First-principles data

Task: estimate the PBEsol ΔSCF on r2SCAN+rVV10 geometries result for a surface Al atom (bonded to 5 O, and to Cl of the adsorbate; 2.0 Å below the adsorbate-free surface's top heavy atom) beside the adsorbed product of the step O-H* + HfCl4 → O-HfCl3* + HCl on amorphous Al2O3 with 7.2 OH per nm² (coverage 0.90 per nm²) (remark: its lab check passed, but had no case like this; one small patch, and a learned potential made the glass; the surface is metastable, as it has a lower form; the product may have lower forms).
Answer: Al 2p3/2 chemical shift referenced to the substrate's own Al 2p3/2 line 0.44 eV